Simulation summary

Task: estimate the r2SCAN+rVV10 result for AlN (space group F-43m).
Answer: shear modulus of elasticity 132 GPa and Young's modulus E 327 GPa
In experiments on AlN (P63mc), the shear modulus is 127 GPa (typical polycrystalline ceramic, density 3.23 g/cm3). In experiments on AlN (hexagonal, P63mc), the Young's modulus is 350 GPa (ceramic, approximate).